Calculated properties

r2SCAN+rVV10 run on a-SiO2 slab with 4.1 surface OH per nm², reaction O-H* + AlMe3 → O-AlMe2* + CH4 (AlMe3 = trimethylaluminium) at a full inhibitor layer of acetic acid (bound by AcOH + OH* → C2H3O2* + H2O; 3.4 per nm²), less one molecule per cell,, cell footprint 1.45 nm² (remark: not checked against measurements; one patch of a glass that a learned potential made; the slab has a lower form) finished: transition-state energy (relative to the separated reactants) = -0.45 eV, activation barrier (from the adsorbed state) = 0.68 eV, shift of the transition-state energy by the inhibitor (inhibited less uninhibited surface, each at its best site) = 0.46 eV, reaction energy (from the separated reactants to the adsorbed products) = -2.16 eV, reaction energy (from the separated reactants to the separated products) = -2.01 eV
PBE0-D3(BJ) run on gaseous Sn(OEt)4 finished: Sn-O distance (centre to ligand) = 1.949 Å, intrinsic atomic orbital charge on the central Sn = 1.80 e, Bader charge on the central Sn = 2.44 e